Calculated properties

We ran PBEsol on Co5IrTaTi in Pmm2, no. 25 and found that its average volume per atom is 12 Å³ per atom.
When RbSc2Se4Tl in P-6m2, no. 187 is calculated with HSE06, the calculated Eg^dir is 2.718 eV, the shear modulus (VRH average) is 26.01 GPa, the E_Hill is 65.21 GPa, the elastic tensor component C11 is 79.15 GPa, the elastic tensor component C12 is 26.86 GPa and the elastic tensor component C13 is 24.91 GPa.